DFT results

According to DFT-r2SCAN, a hexagonal Ga₆La₂Ca(112̄1) slab in P6/mmm has an electron work function of 3.72 eV.
According to r²SCAN+D4, a trigonal Ta₂LiS₆(101̄1) slab in P3̄1m has an electron work function of 6.09 eV.
At the DFT-r2SCAN level, a rhombohedral AgPd(101̄7) slab in R3̄m shows an electron work function of 4.65 eV.
According to DFT-r2SCAN, the (021) surface of Ho3Pt in Pnma has an electron work function of 3.26 eV.